Calculated properties

Within DFT (PBEsol), MgPt2In in #225 is found to have a V/N of 16 A^3/atom.

ReMoB2 in #38 (keeping the ReCrB2 lattice) was studied in DFT (r2SCAN), where its N(E) within ~0.2 eV of EF equals 0.369 states/eV per atom and its mean magnitude of the group velocity on the Fermi surface equals 7.184 10⁵ m/s.

ordered Si0.625Ge0.375 in #215 was studied in DFT (LDA), where its calculated VBM–CBM gap equals 0.4 eV.

AlSbO4 in Cmcm was studied in v2-sregTM, where its calculated min. direct gap equals 1.655 eV.

Within DFT (r2SCAN), stannite Cu2CdSiTe4 (-3% axial strain along [100] at fixed cross-section) (remark: without LO-TO splitting) is found to have an ω_max(Γ) of 364 1/cm.

CaPtPb2O6 in #65 was studied in MACE-MPA-0 (machine-learned potential), where its bulk modulus B equals 90 GPa.

Within BLYP, PbLaAgSeTe2 in Cmcm is found to have a V/N of 33 A^3/atom.

Within hybrid DFT (HSE06), Rb2ScGaBr6 in #148 is found to have a calculated min. direct gap of 3.716 eV.

Within r2SCAN+D3(BJ), CaLu2O4 in #63 is found to have a ΔHf of -3.7 eV per atom.

Within MACE-MPA-0 (machine-learned potential), Ti3Ru4Cu in #47 is found to have a bulk modulus B of 222 GPa.

Within rVV10, ZrTiGeS6 in P3m1 is found to have an elastic constant C44 of 10.55 GPa and a Poisson's ratio (Hill) of 0.252.

Within DFT (PBEsol), Al2S2Se in I41md is found to have an elastic-constant Debye temperature TD of 306.0 K.